Calculated properties

Calculations on trigonal KNaTeF6 (P312) with r²SCAN yield an electron effective mass in the ab plane of 1.8 m₀ and an electron m* (∥ c) of 1.7 m₀. Calculations on monoclinic LaInS3 (P2_1/m) with r2SCAN+rVV10 yield an electron effective mass along an axis tilted 18 degrees from [101] of 0.55 m₀, a b-axis electron effective mass of 1.1 m₀ and an electron effective mass along an axis tilted 17 degrees from [10−1] of 6.6 m₀. Calculations on monoclinic RbTl2GeS3 (C2/m) with r2SCAN+rVV10 yield an effective mass of electrons at an angle of 12° to the crystallographic c axis of 0.60 m₀, a b-axis electron effective mass of 0.64 m₀ and an electron eff. mass (12° off the (100) normal) of 1.3 m₀. With r2SCAN+rVV10, we obtain for monoclinic C11H15ClN4 (P2_1) a me*[100] of 1.6 m₀.